Calculations on an isolated pair of neutral Cr and Ta atoms (lowest electronic state found, relative to the separate atoms) with scalar-relativistic Hartree-Fock (remark: not checked against measurements; lacks spin-orbit coupling, which matters here) yield an interaction energy at a separation of 1.6 Å of 9.556 eV, an interaction energy at a separation of 1.8 Å of 4.898 eV and an interaction energy at a separation of 2 Å of 2.654 eV.
Calculations on an isolated pair of neutral Cs and Re atoms (lowest electronic state found, relative to the separate atoms) with scalar-relativistic CCSD(T) (remark: not checked against measurements; lacks spin-orbit coupling, which matters here) yield an interaction energy at a separation of 1.2 Å of 142.7 eV, an interaction energy at a separation of 1.3 Å of 94.69 eV, an interaction energy at a separation of 1.4 Å of 62.98 eV, an interaction energy at a separation of 1.5 Å of 42.24 eV, an interaction energy at a separation of 1.6 Å of 28.20 eV and an interaction energy at a separation of 1.8 Å of 12.27 eV.